DFT results

We ran DFT (r2SCAN) on K₄OBr₂ (space group #12) and found that its share of the other modes' expansion at 300 K that stiffening modes cancel, by r2SCAN is 0.0 % and its adiabatic warming under pressure at 300 K by r2SCAN is 31.8 K/GPa.